At the r²SCAN level, cubic Rh (space group #225) (stretched along [211], otherwise unconstrained) (remark: run without spin, though a magnetic state lies lower at the highest stress; past the first instability in r2SCAN) shows a minimum Rh–Rh distance at maximum stress among atoms that are neighbors in the unstrained crystal of 2.61 Å and a longest Rh–Rh bond length at peak stress (bonds as defined in the unstrained crystal) of 2.98 Å.